Within r²SCAN on HSE06 geometries, a nearest-neighbor V_N–Si_B pair in zincblende boron nitride (charge 0, spin 1, about C3v symmetry, nucleus: B with 4 N at 1.55 to 1.58 Å, 2.65 Å from the atom with the most spin, mean of 6 alike) is found to have a ¹¹B quadrupolar coupling constant C_Q of 0.15 MHz and a spin density integrated over the atom's Voronoi cell of 0.004 electrons.